At the MACE-MPA-0 (machine-learned potential) level, monoclinic Al$_{2}$Ti$_{3}$Hf$_{3}$ in P2$_{1}$/m (SL with (m, n) = (2, 2)) shows a shear modulus (Hill average) of 50.64 GPa, a Young's modulus (Hill average) of 133.4 GPa, a Poisson's ratio (Hill average) of 0.317, a longitudinal speed of sound in a polycrystal of 4.806 km/s, a transverse speed of sound in a polycrystal of 2.487 km/s and an elastic Debye temperature of 312.9 K.
According to TPSS, CaFeRuNi3 in P6/mmm (1 + 1 superlattice) has a magnetic moment of 0.77 μB/atom.
According to DFT-r2SCAN, tetragonal CuZr$_{4}$As in P4/mcc has a volume of 19.5 Å³/atom.
At the DFT-PBEsol level, Cu in P6/mmm shows a density of 9.132 g/cm³, a mean distance to the nearest neighbour of 2.372 Å, a lattice constant a of 4.057 Å, a lattice constant c of 2.432 Å and a mean distance from Cu to its 11 nearest neighbours of 2.548 Å. In the lab, Cu (Fm-3m) shows a density of 8.92 g/cm³ (annealed).
According to SevenNet-l3i5 (machine-learned potential), tetragonal HgGeBiSb in P-4 (SL with (m, n) = (2, 2)) has a formation energy of 0.13 eV/atom.
According to PET-OMat-S (machine-learned potential), Mn2FeIr2CoAl2 in P-4m2 has a shear modulus (Hill average) of 94.80 GPa, a Young's modulus (Hill average) of 245.1 GPa, an elastic constant C11 of 349.5 GPa, an elastic constant C12 of 81.96 GPa, an elastic constant C13 of 159.2 GPa and an elastic constant C33 of 274.9 GPa.
According to DFT-HSE06, Cs2PdBiSb in C2/m (2 + 2 superlattice) has a mean distance from Sb to its 3 nearest neighbours of 2.702 Å and a mean distance from Bi to its 3 nearest neighbours of 2.815 Å.
At the r2SCAN+rVV10 level, Ge2Po2TeS in P-1 (2 + 2 superlattice) shows a density of states within about 0.4 eV of the Fermi level of 0.336 states/eV per atom.